Relaxed structures from a DFT study of In on Si's site at the Si core of the 90° Shockley partial in SiC (F-43m)

They can include metastable forms and reference structures, such as a clean host or a free molecule. Learned potentials proposed many of the starting structures, and made any amorphous part.

The defect in the dipole's cell (C288InSi287, charge -1), relaxed in r2SCAN:
576
Lattice="15.0888 -15.1411 0.0158 16.9147 15.1411 -0.0209 0 0 12.3218" pbc="T T T"
Si 17.46 -12.29 0.013
C 12.056 -10.418 0.012
Si 13.838 -9.78 0.011
C 8.444 -7.883 0.018
C 13.826 -7.886 0.008
Si 15.61 -7.256 0.006
C 15.649 -5.366 0.006
C 20.927 -5.381 0.005
Si 22.698 -4.786 0.022
Si 6.602 -4.69 0.017
Si 17.434 -4.736 0.003
C 22.752 -2.9 0.024
C 27.839 -2.917 0.007
C 6.524 -2.803 0.013
C 17.543 -2.846 0.001
Si 2.848 -2.202 0.005
C 2.607 -0.312 0.032
C 14.307 -0.314 -0.002
Si 0.808 0.318 0.005
Si 6.06 0.35 0.023
C 16.284 2.211 -0.004
C 27.268 2.157 0.006
Si 18.083 2.842 -0.006
Si 29.045 2.829 -0.005
Si 12.832 2.902 -0.002
C 18.155 4.733 0
C 23.55 4.682 0.029
C 12.871 4.77 0.004
Si 25.353 5.334 0.006
Si 14.631 5.378 0.002
Si 19.951 5.354 0.005
C 9.338 7.246 -0.005
C 14.634 7.256 0.005
C 19.964 7.252 0.003
Si 11.102 7.853 0.019
Si 16.397 7.886 0
Si 21.756 7.889 0.009
C 11.078 9.716 0.047
C 16.354 9.772 -0.005
C 21.725 9.788 -0.001
Si 12.823 10.355 0.005
Si 18.117 10.406 -0.008
Si 14.464 12.907 -0.018
Si 10.925 0.51 0.132
Si 23.545 2.758 0.066
Si 24.521 -2.323 0.17
C 25.055 -0.5 0.606
Si 8.834 0.549 1.163
C 9.512 -2.775 1.281
C 26.588 -0.493 1.317
C 8.457 2.361 1.444
C 13.052 -12.937 1.548
C 14.74 -10.409 1.55
C 20.033 -10.372 1.53
Si 16.508 -9.775 1.548
C 11.132 -7.889 1.549
C 16.493 -7.887 1.546
C 21.774 -7.88 1.536
Si 12.93 -7.252 1.548
Si 18.262 -7.254 1.544
Si 23.545 -7.293 1.549
C 12.97 -5.353 1.548
C 18.294 -5.371 1.543
Si 20.067 -4.754 1.545
Si 14.772 -4.729 1.546
Si 9.386 -4.645 1.488
C 20.151 -2.87 1.54
C 3.766 -2.825 1.537
C 14.885 -2.837 1.547
Si 11.338 -2.158 1.5
Si 16.698 -2.205 1.539
C 22.173 -0.382 1.49
C 16.942 -0.319 1.525
Si 18.763 0.31 1.498
Si 30.171 0.31 1.512
C 3.262 2.223 1.534
C 13.657 2.224 1.539
C 18.964 2.198 1.528
Si 15.43 2.849 1.539
Si 20.797 2.804 1.533
Si 4.988 2.895 1.517
Si 10.213 2.961 1.521
C 15.498 4.737 1.542
C 20.847 4.707 1.543
C 26.245 4.667 1.54
C 10.225 4.809 1.536
Si 6.697 5.403 1.505
Si 11.993 5.387 1.544
Si 17.274 5.365 1.541
C 17.285 7.255 1.541
Si 13.746 7.875 1.547
Si 19.064 7.884 1.541
C 13.708 9.751 1.549
C 19.023 9.778 1.535
Si 15.456 10.394 1.537
Si 20.801 10.419 1.536
C 15.36 12.279 1.524
Si 17.098 12.927 1.523
C 16.882 14.819 1.519
Si 14.815 -12.298 1.551
Si 11.133 -9.802 1.554
Si 7.546 -7.221 1.561
C 23.54 -5.444 1.558
C 7.546 -5.29 1.552
Si 25.289 -4.838 1.625
Si 21.924 -2.272 1.554
Si 26.962 -2.329 1.555
Si 5.542 -2.173 1.565
C 5.325 -0.271 1.613
C 11.772 -0.293 1.579
Si 3.48 0.335 1.565
Si 13.507 0.328 1.553
Si 26.27 2.73 1.553
Si 22.655 5.33 1.568
C 11.988 7.249 1.556
C 22.666 7.25 1.551
C 25.26 -2.994 1.715
C 24.385 2.108 1.657
Si 23.92 0.233 1.869
C 9.161 -0.075 2.877
In 8.463 -2.118 3.031
C 29.274 -0.337 3.012
Si 21.342 0.269 3.019
Si 27.4 0.265 2.964
Si 7.585 2.952 3.008
C 7.579 4.809 3.04
C 15.715 -12.93 3.09
Si 17.467 -12.292 3.093
C 12.052 -10.424 3.09
C 17.397 -10.406 3.087
Si 13.836 -9.783 3.088
Si 19.152 -9.766 3.08
C 8.443 -7.882 3.098
C 13.825 -7.889 3.087
C 19.133 -7.891 3.082
Si 15.608 -7.257 3.085
Si 20.895 -7.275 3.079
Si 10.237 -7.221 3.085
C 15.648 -5.368 3.084
C 20.903 -5.417 3.084
C 10.259 -5.297 3.073
Si 22.668 -4.846 3.092
Si 6.595 -4.665 3.098
Si 12.078 -4.698 3.087
Si 17.432 -4.737 3.083
C 22.676 -3.019 3.089
C 27.842 -2.903 3.103
C 6.37 -2.786 3.104
C 12.162 -2.802 3.094
C 17.539 -2.849 3.08
Si 2.844 -2.207 3.091
Si 14.017 -2.191 3.089
Si 19.326 -2.224 3.077
C 2.616 -0.312 3.089
C 14.303 -0.307 3.11
C 19.55 -0.336 3.056
Si 0.82 0.319 3.072
Si 16.106 0.321 3.085
Si 10.901 0.387 3.086
C 16.289 2.21 3.078
C 21.66 2.156 3.097
C 27.243 2.163 3.066
C 5.83 2.34 3.066
C 11.046 2.275 3.059
Si 18.087 2.837 3.073
Si 29.033 2.819 3.062
Si 12.805 2.871 3.075
C 12.856 4.749 3.083
C 18.157 4.729 3.079
C 23.547 4.681 3.13
Si 25.353 5.333 3.088
Si 9.343 5.403 3.072
Si 14.623 5.367 3.082
Si 19.952 5.35 3.083
C 14.628 7.248 3.085
C 19.963 7.247 3.081
C 9.337 7.257 3.082
Si 11.105 7.849 3.102
Si 16.392 7.881 3.081
Si 21.754 7.888 3.087
C 11.087 9.701 3.129
C 16.35 9.768 3.078
C 21.72 9.786 3.078
Si 12.822 10.358 3.095
Si 18.113 10.401 3.075
C 18.005 12.29 3.066
Si 14.459 12.916 3.057
Si 6.023 0.479 3.219
Si 23.534 2.759 3.186
Si 24.355 -2.348 3.267
C 23.845 -0.513 3.732
Si 8.136 0.537 4.24
C 22.306 -0.502 4.404
C 26.732 -0.38 4.549
C 13.038 -12.941 4.623
Si 14.81 -12.303 4.628
C 14.736 -10.413 4.629
C 20.032 -10.369 4.629
Si 11.151 -9.78 4.63
Si 16.506 -9.778 4.627
C 11.142 -7.876 4.624
C 16.49 -7.891 4.625
C 21.777 -7.879 4.62
Si 18.259 -7.258 4.622
Si 23.545 -7.283 4.637
Si 7.544 -7.225 4.639
Si 12.935 -7.247 4.625
C 12.975 -5.353 4.622
C 18.289 -5.378 4.623
C 23.542 -5.428 4.645
C 7.544 -5.299 4.634
Si 20.06 -4.768 4.622
Si 14.775 -4.729 4.623
C 20.137 -2.894 4.62
C 3.748 -2.845 4.648
C 14.89 -2.841 4.622
Si 21.906 -2.329 4.611
Si 26.956 -2.272 4.633
Si 5.507 -2.176 4.641
Si 16.699 -2.206 4.62
C 16.944 -0.32 4.62
Si 3.418 0.328 4.648
Si 13.441 0.337 4.648
Si 18.744 0.313 4.603
Si 30.151 0.307 4.572
C 3.256 2.224 4.622
C 13.644 2.224 4.621
C 18.952 2.203 4.617
C 8.437 2.349 4.558
Si 15.426 2.845 4.618
Si 20.777 2.818 4.622
Si 26.34 2.809 4.638
Si 4.985 2.9 4.617
Si 10.199 2.91 4.595
C 15.494 4.734 4.622
C 20.84 4.717 4.628
C 26.28 4.711 4.623
C 10.218 4.777 4.609
Si 6.7 5.4 4.593
Si 11.985 5.374 4.625
Si 17.273 5.361 4.62
C 11.985 7.239 4.638
C 17.283 7.251 4.621
C 22.662 7.255 4.632
Si 13.745 7.867 4.627
Si 19.062 7.879 4.621
C 13.71 9.742 4.629
C 19.018 9.77 4.617
Si 15.455 10.395 4.617
Si 20.794 10.41 4.618
C 15.359 12.284 4.604
Si 17.098 12.928 4.606
C 16.883 14.822 4.586
Si 25.298 -4.826 4.684
Si 9.383 -4.659 4.651
C 25.275 -2.974 4.74
Si 11.298 -2.164 4.674
C 5.157 -0.295 4.684
C 11.592 -0.266 4.694
C 24.558 2.142 4.742
Si 22.648 5.341 4.651
C 9.498 -2.796 4.797
Si 24.987 0.26 4.954
C 7.84 -0.286 5.956
Si 21.515 0.259 6.049
Si 8.347 -2.154 6.123
C 19.638 -0.339 6.102
C 29.357 -0.341 6.127
Si 27.565 0.264 6.083
C 21.692 2.157 6.138
C 5.878 2.251 6.143
Si 7.588 2.942 6.104
C 7.576 4.799 6.131
Si 9.343 5.389 6.148
Si 14.464 12.906 6.146
C 15.709 -12.929 6.171
Si 17.461 -12.29 6.172
C 12.056 -10.418 6.171
C 17.396 -10.401 6.168
Si 13.838 -9.78 6.17
Si 19.15 -9.748 6.161
C 8.444 -7.884 6.18
C 13.826 -7.886 6.167
C 19.138 -7.873 6.162
Si 15.609 -7.256 6.166
Si 20.906 -7.255 6.161
Si 10.248 -7.249 6.173
C 10.284 -5.358 6.169
C 15.648 -5.366 6.165
C 20.927 -5.381 6.166
Si 22.698 -4.787 6.183
Si 6.601 -4.692 6.172
Si 12.095 -4.718 6.168
Si 17.434 -4.736 6.163
C 22.752 -2.9 6.184
C 27.839 -2.917 6.169
C 6.521 -2.804 6.169
C 12.225 -2.825 6.175
C 17.543 -2.846 6.16
Si 2.847 -2.203 6.183
Si 14.044 -2.201 6.169
Si 19.338 -2.222 6.152
C 2.608 -0.312 6.196
C 14.304 -0.314 6.166
Si 0.808 0.319 6.167
Si 6.062 0.349 6.172
Si 16.097 0.321 6.153
C 16.283 2.211 6.159
C 27.268 2.157 6.167
C 11.075 2.35 6.152
Si 18.082 2.841 6.156
Si 23.545 2.757 6.227
Si 29.045 2.828 6.155
Si 12.827 2.898 6.159
C 18.154 4.732 6.162
C 23.55 4.681 6.191
C 12.868 4.766 6.166
Si 25.353 5.333 6.167
Si 14.629 5.376 6.163
Si 19.95 5.354 6.166
C 9.338 7.245 6.158
C 14.633 7.254 6.167
C 19.964 7.251 6.164
Si 11.101 7.852 6.18
Si 16.396 7.885 6.162
Si 21.755 7.888 6.168
C 11.077 9.715 6.209
C 16.353 9.771 6.159
C 21.724 9.787 6.159
Si 12.822 10.355 6.167
Si 18.116 10.406 6.157
C 18.007 12.294 6.155
Si 24.521 -2.323 6.331
Si 10.921 0.501 6.294
C 25.055 -0.5 6.767
Si 8.818 0.506 7.326
C 26.588 -0.494 7.478
C 9.417 -2.739 7.645
C 8.451 2.323 7.626
C 13.053 -12.938 7.708
Si 14.816 -12.298 7.711
C 14.74 -10.41 7.709
C 20.031 -10.37 7.691
Si 11.136 -9.809 7.716
Si 16.508 -9.775 7.708
C 11.137 -7.9 7.713
C 16.493 -7.888 7.705
C 21.773 -7.879 7.699
Si 12.934 -7.258 7.71
Si 18.263 -7.254 7.703
Si 23.544 -7.293 7.711
Si 7.547 -7.228 7.721
C 12.976 -5.359 7.711
C 18.295 -5.371 7.703
C 23.539 -5.444 7.72
C 7.551 -5.298 7.711
Si 20.067 -4.754 7.705
Si 9.376 -4.665 7.677
Si 14.778 -4.732 7.708
C 20.152 -2.869 7.699
C 3.816 -2.814 7.719
C 14.895 -2.839 7.711
Si 21.925 -2.272 7.714
Si 26.96 -2.329 7.716
Si 11.346 -2.157 7.691
Si 16.704 -2.207 7.701
Si 5.61 -2.148 7.73
C 22.173 -0.382 7.65
C 11.761 -0.299 7.75
C 16.944 -0.319 7.687
Si 3.483 0.338 7.724
Si 13.504 0.326 7.719
Si 18.765 0.31 7.659
Si 30.171 0.31 7.673
C 3.262 2.225 7.694
C 13.651 2.22 7.701
C 18.965 2.199 7.689
Si 26.27 2.728 7.714
Si 15.427 2.848 7.701
Si 20.797 2.805 7.695
Si 4.986 2.898 7.675
Si 10.202 2.947 7.684
C 15.496 4.736 7.703
C 20.848 4.709 7.705
C 26.245 4.665 7.701
C 10.22 4.798 7.699
Si 22.656 5.331 7.729
Si 6.696 5.404 7.669
Si 11.988 5.38 7.705
Si 17.275 5.367 7.702
C 11.986 7.244 7.717
C 17.288 7.258 7.702
C 22.667 7.252 7.712
Si 13.744 7.872 7.708
Si 19.069 7.891 7.702
C 13.708 9.749 7.711
C 19.035 9.786 7.699
Si 15.456 10.394 7.699
Si 20.818 10.431 7.698
C 15.359 12.279 7.689
Si 17.097 12.928 7.69
C 16.882 14.819 7.682
Si 25.288 -4.838 7.786
C 5.338 -0.259 7.774
C 24.385 2.107 7.818
C 25.259 -2.995 7.876
Si 23.92 0.233 8.03
C 9.094 -0.271 9.057
Si 27.4 0.265 9.125
C 17.396 -10.406 9.248
Si 13.837 -9.786 9.249
Si 19.151 -9.765 9.241
C 13.828 -7.893 9.248
C 19.132 -7.89 9.243
Si 15.611 -7.26 9.246
Si 20.893 -7.272 9.24
Si 10.243 -7.236 9.247
C 15.653 -5.37 9.245
C 20.902 -5.415 9.245
C 10.266 -5.313 9.235
Si 12.088 -4.707 9.249
Si 17.435 -4.737 9.243
C 17.545 -2.85 9.24
Si 19.33 -2.224 9.238
Si 8.61 -2.104 9.187
C 2.622 -0.309 9.249
C 19.552 -0.336 9.217
C 29.273 -0.337 9.173
Si 0.822 0.32 9.232
Si 16.109 0.322 9.245
Si 21.343 0.269 9.18
C 11.018 2.24 9.219
C 16.29 2.211 9.238
C 27.243 2.162 9.227
C 5.824 2.349 9.229
Si 18.09 2.84 9.234
Si 29.034 2.816 9.223
Si 7.581 2.946 9.173
Si 12.792 2.853 9.236
C 12.847 4.736 9.244
C 18.161 4.735 9.239
C 7.578 4.804 9.202
Si 25.355 5.33 9.249
Si 9.341 5.4 9.233
Si 14.618 5.362 9.243
Si 19.958 5.359 9.244
C 14.627 7.244 9.246
C 9.336 7.254 9.242
C 19.976 7.264 9.242
Si 16.394 7.881 9.242
Si 21.772 7.907 9.247
C 16.354 9.769 9.239
C 21.76 9.829 9.239
Si 18.12 10.406 9.236
C 18.018 12.295 9.227
Si 14.456 12.915 9.218
C 15.715 -12.929 9.251
Si 17.467 -12.291 9.254
C 12.054 -10.43 9.251
C 8.445 -7.885 9.259
Si 22.667 -4.845 9.252
Si 6.655 -4.635 9.257
C 22.675 -3.019 9.25
C 27.84 -2.904 9.264
C 12.179 -2.809 9.257
C 6.643 -2.67 9.256
Si 2.864 -2.2 9.252
Si 14.034 -2.194 9.251
C 14.305 -0.309 9.271
Si 10.867 0.346 9.25
C 21.661 2.157 9.258
Si 23.535 2.759 9.347
C 23.548 4.682 9.291
Si 11.104 7.847 9.263
C 11.086 9.7 9.29
Si 12.821 10.357 9.256
Si 24.355 -2.347 9.428
Si 6.017 0.496 9.378
C 23.845 -0.513 9.893
Si 8.11 0.511 10.419
C 22.306 -0.502 10.566
C 26.731 -0.381 10.71
Si 30.151 0.307 10.732
C 8.44 2.326 10.707
C 16.883 14.822 10.745
C 13.038 -12.942 10.785
Si 14.81 -12.304 10.79
C 14.736 -10.413 10.791
C 20.03 -10.366 10.79
Si 11.154 -9.786 10.79
Si 16.506 -9.778 10.789
C 11.147 -7.886 10.782
C 16.491 -7.891 10.788
C 21.775 -7.876 10.779
Si 12.939 -7.252 10.786
Si 18.26 -7.258 10.784
Si 23.544 -7.282 10.797
Si 7.547 -7.229 10.8
C 12.981 -5.358 10.781
C 18.29 -5.378 10.785
C 23.541 -5.427 10.805
C 7.551 -5.301 10.796
Si 20.061 -4.767 10.784
Si 25.297 -4.826 10.844
Si 9.373 -4.665 10.783
Si 14.781 -4.732 10.784
C 20.138 -2.893 10.782
C 3.8 -2.832 10.786
C 14.902 -2.843 10.781
C 9.41 -2.738 10.752
Si 21.907 -2.329 10.773
Si 26.955 -2.272 10.794
Si 11.305 -2.157 10.809
Si 16.706 -2.207 10.78
Si 5.577 -2.148 10.796
C 5.164 -0.285 10.846
C 11.586 -0.267 10.85
C 16.948 -0.32 10.78
Si 3.42 0.33 10.81
Si 13.442 0.338 10.806
Si 18.746 0.314 10.763
C 3.255 2.226 10.784
C 13.643 2.222 10.779
C 18.953 2.204 10.777
Si 15.426 2.845 10.777
Si 20.778 2.82 10.782
Si 26.34 2.808 10.799
Si 4.982 2.904 10.782
Si 10.197 2.904 10.758
C 15.495 4.735 10.782
C 20.841 4.72 10.788
C 26.281 4.71 10.784
C 10.215 4.771 10.768
Si 22.649 5.343 10.811
Si 6.697 5.404 10.751
Si 11.983 5.37 10.787
Si 17.275 5.364 10.78
C 11.984 7.237 10.798
C 17.287 7.255 10.781
C 22.665 7.259 10.793
Si 13.744 7.866 10.788
Si 19.068 7.886 10.782
C 13.71 9.741 10.788
C 19.031 9.779 10.776
Si 15.455 10.395 10.776
Si 20.813 10.422 10.777
C 15.358 12.285 10.762
Si 17.098 12.929 10.761
C 25.274 -2.974 10.901
C 24.558 2.141 10.903
Si 24.987 0.26 11.115
C 7.838 -0.281 12.132
Si 8.352 -2.148 12.238
Si 21.515 0.26 12.21
Si 27.565 0.264 12.244
C 15.709 -12.929 12.332
C 17.396 -10.401 12.33
Si 19.15 -9.748 12.324
C 19.138 -7.872 12.324
Si 20.905 -7.255 12.322
Si 10.248 -7.247 12.321
C 10.284 -5.353 12.301
Si 12.096 -4.716 12.319
C 12.227 -2.824 12.308
Si 14.045 -2.2 12.317
Si 19.339 -2.222 12.314
C 19.638 -0.339 12.263
C 29.357 -0.341 12.288
Si 16.099 0.322 12.311
C 21.692 2.157 12.299
C 5.879 2.253 12.305
C 11.084 2.359 12.309
Si 7.589 2.949 12.255
C 7.575 4.804 12.281
Si 9.343 5.391 12.307
C 18.007 12.295 12.301
